DFT results

* zinc-blende BP (F-43m), H on P's site, charge -1, 1 unpaired electron, H relaxed off the site: HSE06 (remark: from a small supercell, whose images affect the defect strongly) distance from H to B (the nearest B among the neighbors of H and of its starting site) 1.19 Å, stretching force constant between H and B (the nearest B among the neighbors of H and of its starting site) 21.0 eV/Å², distance from H to B (the 2nd to 3rd nearest B among the neighbors of H and of its starting site) 2.52 Å, stretching force constant between H and B (the 2nd to 3rd nearest B among the neighbors of H and of its starting site) -0.1 eV/Å², distance from H to P (the nearest P among the neighbors of H and of its starting site) 2.54 Å, stretching force constant between H and P (the nearest P among the neighbors of H and of its starting site) 1.2 eV/Å²